Computed values

Compound & Symmetry & Case & Functional & Minimum W–W nearest-neighbor distance [Å] & d_min(W–Sc) [Å] & d_min(W–Al) [Å] & Minimum Sc–Sc nearest-neighbor distance [Å] & d_min(Sc–Al) [Å] & Minimum Al–Al nearest-neighbor distance [Å] \\
\hline
scandium trialuminide & Pm-3m & W randomly substituted for Al, 2.9 defects per 100 lattice sites, i.e. 4% of the Al sublattice & DFT-PBEsol & 2.53 & 2.86 & 2.75 & 4.00 & 2.81 & 2.74 \\